First-principles data

According to HSE06, an O vacancy with added N near the interface of amorphous SiO2 on amorphous InGaZnO4 (model 2) (0.5 Å into the amorphous InGaZnO4 from interface 1) (remark: one site in one model; includes a wider rearrangement of the stack; a lower structure may be missing; not checked against measurements) has a binding energy (positive if bound) relative to a free N atom (charge +2 before and after) of 1.18 eV, a binding energy (positive if bound) relative to a free N atom (Fermi level at the VBM of amorphous InGaZnO4) of 2.17 eV, a binding energy (positive if bound) relative to a free N atom (Fermi level at mid-gap of amorphous InGaZnO4) of 1.89 eV and a binding energy (positive if bound) relative to a free N atom (Fermi level at the CBM of amorphous InGaZnO4) of 5.29 eV.